vdW-DF2 run on chalcopyrite ZnGeAs₂ finished: bulk modulus K = 46 GPa